Simulation summary

1. ferroelectric Pca2_1 Hf0.5Zr0.5O2(001) film sandwiched between Mo(110) electrodes under short-circuit conditions, 8 cation planes thick, ordered alloy, bcc Mo strained to fit the film, abrupt single-domain model, polarization counted from cubic fluorite, with 1/2 O removed and 1/2 F added for each outermost cation at its top interface, polarized away from the top interface: PBEsol with a finer k-mesh on r2SCAN+rVV10 geometries (remark: the same calculation in HSE06 missed its lab check) n-type SBH (polarization away from the interface) 1.31 eV, electron Schottky barrier height with polarization pointing toward the interface 1.21 eV, Schottky barrier for holes ΦBp (P away from the contact) 2.73 eV, hole SBH at the interface on the head side of the polarization vector 2.83 eV
2. shorted TiN/PbTiO3/TiN ferroelectric capacitor (tetragonal P4mm film, all layers (001)-oriented), 16 cation planes thick, ending in TiO2 below and PbO above, rock-salt TiN strained to fit the film, abrupt single-domain model, polarized away from the top interface: TASK on r2SCAN+rVV10 geometries (remark: the same calculation in HSE06 missed its lab check; the electrode is strained by up to 8.1%; sensitive to the k-mesh; carriers spilled into the film in r2SCAN+rVV10, so barriers and fields reflect a pinned band edge, not the interface) n-type SBH (polarization away from the interface) -0.11 eV, electron Schottky barrier height with polarization pointing toward the interface -0.27 eV, Schottky barrier for holes ΦBp (P away from the contact) 2.61 eV, hole SBH at the interface on the head side of the polarization vector 2.77 eV
3. a shorted capacitor of wurtzite Al0.67Sc0.33N (0001) between Al(111) electrodes, 8 cation planes thick, ordered alloy with zigzag chains of the rarer cation, fcc Al strained to fit the film, abrupt single-domain model, with 1/3 O added for each outermost cation at its top interface, polarized toward the top interface: LDA on r2SCAN+rVV10 geometries (remark: the same calculation in HSE06 missed its lab check; an electrode reconstructed) n-type SBH (polarization away from the interface) 0.62 eV, electron Schottky barrier height with polarization pointing toward the interface 0.50 eV, Schottky barrier for holes ΦBp (P away from the contact) 2.14 eV, hole SBH at the interface on the head side of the polarization vector 2.26 eV
4. P4mm BaTiO3(001) ferroelectric capacitor with SrO-terminated SrRuO3(001) top and bottom electrodes in short circuit, 21 cation planes thick, ending in TiO2, cubic perovskite SrRuO3 strained to fit the film, abrupt single-domain model: RPBE on r2SCAN+rVV10 geometries (remark: the same calculation in HSE06 missed its lab check; a band edge may be pinned at the Fermi level) n-type SBH (polarization away from the interface) 0.96 eV, electron Schottky barrier height with polarization pointing toward the interface 0.17 eV, Schottky barrier for holes ΦBp (P away from the contact) 0.93 eV, hole SBH at the interface on the head side of the polarization vector 1.72 eV
5. wurtzite AlN(0001) sandwiched between short-circuited Ti-terminated TiB2(0001) electrodes, 8 cation planes thick, AlB2-type TiB2 strained to fit the film, abrupt single-domain model: RPBE on r2SCAN+rVV10 geometries (remark: the same calculation in HSE06 missed its lab check) n-type SBH (polarization away from the interface) 0.45 eV, electron Schottky barrier height with polarization pointing toward the interface 2.31 eV, Schottky barrier for holes ΦBp (P away from the contact) 3.94 eV, hole SBH at the interface on the head side of the polarization vector 2.08 eV
6. a shorted capacitor of polar (Pca21) Hf0.5Zr0.5O2 (001) between W(110) electrodes, 8 cation planes thick, ordered alloy, bcc W strained to fit the film, abrupt single-domain model, polarization counted from cubic fluorite, with 1/2 N added for each outermost cation at its top interface, polarized away from the top interface: PBEsol on r2SCAN+rVV10 geometries (remark: the same calculation in HSE06 missed its lab check) n-type SBH (polarization away from the interface) 1.54 eV, electron Schottky barrier height with polarization pointing toward the interface 1.63 eV, Schottky barrier for holes ΦBp (P away from the contact) 2.52 eV, hole SBH at the interface on the head side of the polarization vector 2.43 eV
7. a shorted capacitor of wurtzite GaN (0001) between Rh(111) electrodes, 8 cation planes thick, fcc Rh strained to fit the film, abrupt single-domain model: RPBE on r2SCAN+rVV10 geometries (remark: the same calculation in HSE06 missed its lab check; in GaN, electron barriers came out too high and hole barriers too low) n-type SBH (polarization away from the interface) 1.04 eV, electron Schottky barrier height with polarization pointing toward the interface 1.21 eV, Schottky barrier for holes ΦBp (P away from the contact) 0.97 eV, hole SBH at the interface on the head side of the polarization vector 0.80 eV
8. shorted parallel-plate capacitor made of (0001)-oriented WZ Al0.67Sc0.33N and (111)-oriented, nitrogen-terminated TiN electrodes, 8 cation planes thick, ordered alloy with zigzag chains of the rarer cation, rock-salt TiN strained to fit the film, abrupt single-domain model: LDA on r2SCAN+rVV10 geometries (remark: the same calculation in HSE06 missed its lab check; the electrode is strained by up to 5.6%) n-type SBH (polarization away from the interface) 2.09 eV, electron Schottky barrier height with polarization pointing toward the interface 2.10 eV, Schottky barrier for holes ΦBp (P away from the contact) 0.65 eV, hole SBH at the interface on the head side of the polarization vector 0.64 eV
9. SrMoO3(001)/wz-AlN(0001)/SrMoO3(001) heterostructure in short circuit with MoO2 electrode termination at both interfaces, 8 cation planes thick, cubic perovskite SrMoO3 strained to fit the film, single domain: TASK on r2SCAN+rVV10 geometries (remark: the same calculation in HSE06 missed its lab check; an electrode reconstructed; an interface reacted; sensitive to spin) n-type SBH (polarization away from the interface) 4.49 eV, electron Schottky barrier height with polarization pointing toward the interface 3.02 eV, Schottky barrier for holes ΦBp (P away from the contact) 1.48 eV, hole SBH at the interface on the head side of the polarization vector 2.95 eV
10. a shorted capacitor of polar (Pca21) HfO2 (001) between SrO-ended SrVO3(001) electrodes, 8 cation planes thick, cubic perovskite SrVO3 strained to fit the film, abrupt single-domain model, polarization counted from cubic fluorite: PBEsol with a finer k-mesh on r2SCAN+rVV10 geometries (remark: the same calculation in HSE06 missed its lab check; the electrode is strained by up to 7.2%; sensitive to spin) n-type SBH (polarization away from the interface) 1.80 eV, electron Schottky barrier height with polarization pointing toward the interface 2.30 eV, Schottky barrier for holes ΦBp (P away from the contact) 2.64 eV, hole SBH at the interface on the head side of the polarization vector 2.14 eV
11. ferroelectric orthorhombic (Pca2_1) ZrO2(001) sandwiched between CoAl(110) electrodes under short-circuit conditions, 8 cation planes thick, CsCl-type CoAl strained to fit the film, abrupt single-domain model, polarization counted from cubic fluorite: r2SCAN+rVV10 (remark: the same calculation in HSE06 missed its lab check; the electrode is strained by up to 6.5%; sensitive to spin) n-type SBH (polarization away from the interface) 1.24 eV, electron Schottky barrier height with polarization pointing toward the interface 2.02 eV, Schottky barrier for holes ΦBp (P away from the contact) 3.18 eV, hole SBH at the interface on the head side of the polarization vector 2.40 eV
12. shorted PbTiO3-based FeCAP (P4mm phase, (001) orientation) with Pd(001) electrodes, 17 cation planes thick, ending in TiO2, fcc Pd strained to fit the film, abrupt single-domain model: PBEsol on r2SCAN+rVV10 geometries (remark: the same calculation in HSE06 missed its lab check; carriers spilled into the film in r2SCAN+rVV10, so barriers and fields reflect a pinned band edge, not the interface) n-type SBH (polarization away from the interface) 0.86 eV, electron Schottky barrier height with polarization pointing toward the interface -0.14 eV, Schottky barrier for holes ΦBp (P away from the contact) 0.80 eV, hole SBH at the interface on the head side of the polarization vector 1.79 eV
13. shorted TiN/BaTiO3/TiN ferroelectric capacitor (tetragonal P4mm film, all layers (001)-oriented), 16 cation planes thick, ending in TiO2 below and BaO above, rock-salt TiN strained to fit the film, abrupt single-domain model, polarized away from the top interface: PBEsol on r2SCAN+rVV10 geometries (remark: the same calculation in HSE06 missed its lab check; the electrode is strained by up to 6.1%; carriers spilled into the film in r2SCAN+rVV10, so barriers and fields reflect a pinned band edge, not the interface; rough, as the potential in the film isn't linear) n-type SBH (polarization away from the interface) -0.52 eV, electron Schottky barrier height with polarization pointing toward the interface -0.09 eV, Schottky barrier for holes ΦBp (P away from the contact) 2.35 eV, hole SBH at the interface on the head side of the polarization vector 1.92 eV
14. a shorted capacitor of polar (Pca21) Hf0.5Zr0.5O2 (111) between Ru(0001) electrodes, 6 cation planes thick, ordered alloy, hcp Ru strained to fit the film, abrupt single-domain model, polarization counted from cubic fluorite, with 1/2 F added for each outermost cation at its top interface, polarized away from the top interface: TASK on r2SCAN+rVV10 geometries (remark: the same calculation in HSE06 missed its lab check) n-type SBH (polarization away from the interface) 2.04 eV, electron Schottky barrier height with polarization pointing toward the interface 2.43 eV, Schottky barrier for holes ΦBp (P away from the contact) 3.30 eV, hole SBH at the interface on the head side of the polarization vector 2.91 eV
15. shorted BaTiO3-based FeCAP (P4mm phase, (001) orientation) with V(001) electrodes, 17 cation planes thick, ending in BaO, bcc V strained to fit the film, abrupt single-domain model, polarity named as it started: PBEsol with a finer k-mesh on r2SCAN+rVV10 geometries (remark: the same calculation in HSE06 missed its lab check; the electrode is strained by up to 5.9%; the film lost most of its polarization as it relaxed; carriers spilled into the film in r2SCAN+rVV10, so barriers and fields reflect a pinned band edge, not the interface; rough, as the potential in the film isn't linear) n-type SBH (polarization away from the interface) -0.43 eV, electron Schottky barrier height with polarization pointing toward the interface -0.47 eV, Schottky barrier for holes ΦBp (P away from the contact) 2.19 eV, hole SBH at the interface on the head side of the polarization vector 2.22 eV
16. a shorted capacitor of wurtzite Al0.67Sc0.33N (0001) between Pt(111) electrodes, 8 cation planes thick, ordered alloy with zigzag chains of the rarer cation, fcc Pt strained to fit the film, abrupt single-domain model, with 1/3 N removed for each outermost cation at its top interface, polarized away from the top interface: RPBE on r2SCAN+rVV10 geometries (remark: the same calculation in HSE06 missed its lab check) n-type SBH (polarization away from the interface) 1.45 eV, electron Schottky barrier height with polarization pointing toward the interface 1.99 eV, Schottky barrier for holes ΦBp (P away from the contact) 1.57 eV, hole SBH at the interface on the head side of the polarization vector 1.03 eV
17. shorted PbTiO3-based FeCAP (P4mm phase, (001) orientation) with V(001) electrodes, 16 cation planes thick, ending in TiO2 below and PbO above, bcc V strained to fit the film, abrupt single-domain model, polarized toward the top interface: spin-polarized r2SCAN+rVV10 on geometries relaxed without spin (remark: the same calculation in HSE06 missed its lab check; the electrode is strained by up to 7.9%; carriers spilled into the film in r2SCAN+rVV10, so barriers and fields reflect a pinned band edge, not the interface) n-type SBH (polarization away from the interface) -0.05 eV, electron Schottky barrier height with polarization pointing toward the interface 0.05 eV, Schottky barrier for holes ΦBp (P away from the contact) 2.12 eV, hole SBH at the interface on the head side of the polarization vector 2.02 eV
18. a shorted capacitor of polar (Pca21) Hf0.5Zr0.5O2 (001) between Zr-ended ZrN(111) electrodes, 8 cation planes thick, ordered alloy, rock-salt ZrN strained to fit the film, abrupt single-domain model, polarization counted from cubic fluorite: TASK on r2SCAN+rVV10 geometries (remark: the same calculation in HSE06 missed its lab check; the electrode is strained by up to 6.7%; a band edge is near the Fermi level in r2SCAN+rVV10, so carriers may spill into the film) n-type SBH (polarization away from the interface) 1.04 eV, electron Schottky barrier height with polarization pointing toward the interface 0.08 eV, Schottky barrier for holes ΦBp (P away from the contact) 4.27 eV, hole SBH at the interface on the head side of the polarization vector 5.24 eV
19. short-circuited MoN(0001)/Hf0.5Zr0.5O2(001)/MoN(0001) capacitor with a polar Pca2_1 film and N-terminated electrodes, 8 cation planes thick, ordered alloy, NiAs-type MoN strained to fit the film, abrupt single-domain model, polarization counted from cubic fluorite: TASK on r2SCAN+rVV10 geometries (remark: the same calculation in HSE06 missed its lab check; the electrode is strained by up to 8.1%; an electrode reconstructed) n-type SBH (polarization away from the interface) 3.06 eV, electron Schottky barrier height with polarization pointing toward the interface 3.49 eV, Schottky barrier for holes ΦBp (P away from the contact) 2.30 eV, hole SBH at the interface on the head side of the polarization vector 1.87 eV
20. wurtzite GaN(0001) sandwiched between short-circuited B-terminated TiB2(0001) electrodes, 8 cation planes thick, AlB2-type TiB2 strained to fit the film, abrupt single-domain model: LDA on r2SCAN+rVV10 geometries (remark: the same calculation in HSE06 missed its lab check; the electrode is strained by up to 5.2%; carriers spilled into the film in r2SCAN+rVV10, so barriers and fields reflect a pinned band edge, not the interface; in GaN, electron barriers came out too high and hole barriers too low) n-type SBH (polarization away from the interface) -0.16 eV, electron Schottky barrier height with polarization pointing toward the interface 1.16 eV, Schottky barrier for holes ΦBp (P away from the contact) 2.09 eV, hole SBH at the interface on the head side of the polarization vector 0.77 eV
21. P4mm PbTiO3(001) ferroelectric capacitor with RuO2-terminated SrRuO3(001) top and bottom electrodes in short circuit, 13 cation planes thick, ending in PbO, cubic perovskite SrRuO3 strained to fit the film, abrupt single-domain model: HSE06 band edges on the r2SCAN+rVV10 line-up (remark: this method missed its lab check; a band edge is near the Fermi level in r2SCAN+rVV10, so carriers may spill into the film) n-type SBH (polarization away from the interface) 1.70 eV, electron Schottky barrier height with polarization pointing toward the interface 0.64 eV, Schottky barrier for holes ΦBp (P away from the contact) 1.15 eV, hole SBH at the interface on the head side of the polarization vector 2.21 eV
22. short-circuited TiN(111)/ZrO2(001)/TiN(111) capacitor with a polar Pca2_1 film and Ti-terminated electrodes, 6 cation planes thick, rock-salt TiN strained to fit the film, abrupt single-domain model, polarization counted from cubic fluorite: PBEsol with a finer k-mesh on r2SCAN+rVV10 geometries (remark: the same calculation in HSE06 missed its lab check; the film is so thin that its interfaces distort its middle) n-type SBH (polarization away from the interface) 0.53 eV, electron Schottky barrier height with polarization pointing toward the interface 0.30 eV, Schottky barrier for holes ΦBp (P away from the contact) 3.25 eV, hole SBH at the interface on the head side of the polarization vector 3.48 eV
23. a shorted capacitor of wurtzite Zn0.67Mg0.33O (0001) between Ta-ended TaN(111) electrodes, 8 cation planes thick, ordered alloy with zigzag chains of the rarer cation, rock-salt TaN strained to fit the film, single domain: HSE06 band edges on the r2SCAN+rVV10 line-up (remark: this method missed its lab check; an interface reacted; carriers spilled into the film in r2SCAN+rVV10, so barriers and fields reflect a pinned band edge, not the interface) n-type SBH (polarization away from the interface) 0.45 eV, electron Schottky barrier height with polarization pointing toward the interface 0.00 eV, Schottky barrier for holes ΦBp (P away from the contact) 3.01 eV, hole SBH at the interface on the head side of the polarization vector 3.46 eV
24. SrNbO3(001)/wz-Al0.67Sc0.33N(0001)/SrNbO3(001) heterostructure in short circuit with SrO electrode termination at both interfaces, 8 cation planes thick, ordered alloy with zigzag chains of the rarer cation, cubic perovskite SrNbO3 strained to fit the film, abrupt single-domain model: PBEsol with a finer k-mesh on r2SCAN+rVV10 geometries (remark: the same calculation in HSE06 missed its lab check; an electrode reconstructed; carriers spilled into the film in r2SCAN+rVV10, so barriers and fields reflect a pinned band edge, not the interface) n-type SBH (polarization away from the interface) 1.16 eV, electron Schottky barrier height with polarization pointing toward the interface -0.96 eV, Schottky barrier for holes ΦBp (P away from the contact) 0.77 eV, hole SBH at the interface on the head side of the polarization vector 2.88 eV